First-principles data

- MoFe2B4 (space group Immm), (001) slab, film thickness 18.8 Å: DFT (PBEsol) net magnetic moment 0.3 μB/atom
- ZnCdNi4O8 (space group F-43m): PBEsol+U net magnetic moment 0.3 μB/atom